When bixbyite-type thulium(III) sulfide is calculated with B3LYP (remark: 4f levels left out), the theoretical band gap is 3.71 eV. As measured, Tm2S3 (cubic) has a band gap of 2.43 eV.